Computed values

DFT-r2SCAN predicts that Na<sub>6</sub>Pb<sub>3</sub>P<sub>4</sub>S<sub>16</sub> (R3m, #160) has a density of 3.41 g/cm³, an energy above competing phases of -15 meV/atom and a cohesive energy of 3.45 eV/atom. As measured, Na6Pb3P4S16 (β, cubic) has a density of 3.584 g/cm³ (173 K, calculated from X-ray cell).
DFT-r2SCAN predicts that NbW8 (I4/mmm) has a density of 17.91 g/cm³, an energy above competing phases of 4 meV/atom, a cohesive energy of 7.83 eV/atom and a states at Fermi level of 0.35 per eV per atom.
DFT-r2SCAN predicts that Ti<sub>3</sub>C<sub>2</sub> (C2/m, #12) has a density of 4.61 g/cm³, a cohesive energy of 6.68 eV/atom and a states at Fermi level of 0.502 per eV per atom.
DFT-r2SCAN gives Cu<sub>72</sub>Si<sub>23</sub>Sb (P-6m2, #187) (spin-paired calculation) a density of 7.86 g/cm³, a cohesive energy of 4.11 eV/atom and a states at Fermi level of 0.266 per eV per atom.
r2SCAN+rVV10 gives Mg<sub>2</sub>Si<sub>2</sub>AsP<sub>3</sub> (C2, #5) a density of 2.66 g/cm³, an energy above competing phases of 2 meV/atom and a cohesive energy of 3.86 eV/atom.
r2SCAN+U predicts that Li<sub>2</sub>Mn<sub>3</sub>F<sub>8</sub> (P-1, #2) has a density of 3.62 g/cm³ and an energy above competing phases of 22 meV/atom.
DFT-r2SCAN gives Sr<sub>2</sub>CaAlO<sub>4</sub>F (Ima2, #46) a density of 4.48 g/cm³, an energy above competing phases of 12 meV/atom and a cohesive energy of 5.76 eV/atom.
DFT-PBEsol gives HfTi<sub>2</sub>N<sub>2</sub> (Immm, #71) a density of 8.31 g/cm³, an energy above competing phases of -23 meV/atom and a states at Fermi level of 0.40 per eV per atom.